With LDA, we obtain for rhombohedral Sr2TeI2 (space group R-3m) (remark: without LO-TO splitting) a maximum zone-center phonon frequency (no LO-TO splitting) of 162 1/cm.